Calculated properties

Within r²SCAN, Zr$_2$Sc (P6$_3$/mmc) (remark: the magnetic order is undecided) is found to have a largest atom-resolved magnetic moment of 0.06 μ_B, a saturation magnetisation μ_0M_s of 0.02 T, a magnitude of the spin polarisation P at the Fermi energy of 18 % and an energy by which FM order is favored over the best competing order of 0.5 meV per magnetic atom.
Within r2SCAN, Reuss's bound at 300 K, chalcopyrite BeSiP$_2$ is found to have a r2SCAN Reuss-averaged bulk modulus at 300 K of 96.8 GPa.